Simulation summary

* CuNb2Sb3 (space group P-4m2, tetragonal), -1.5% axial strain in the [001] direction: PBEsol min. optical phonon freq. at Γ (imag. as negative) 92.65 cm^-1